First-principles data

We ran band alignment (HSE06, as a correction to r2SCAN+rVV10) on the SiSe₂ (001) surface (P4₂/nmc, No. 137) and found that its limiting carrier injection barrier from rutile TiO₂ (HSE06) is -2.96 eV, its HSE06 hole injection barrier from rutile TiO₂ is -2.96 eV and its CBO with respect to rutile TiO₂ (HSE06, lowest-energy surface) is 1.37 eV.
We ran band alignment (HSE06, as a correction to r2SCAN+rVV10) on the (010) surface of NdTaO4 (C2/c) (remark: 4f levels left out) and found that its limiting carrier injection barrier from rutile TiO₂ (HSE06) is -0.16 eV, its HSE06 hole injection barrier from rutile TiO₂ is -0.16 eV and its CBO with respect to rutile TiO₂ (HSE06, lowest-energy surface) is 2.45 eV.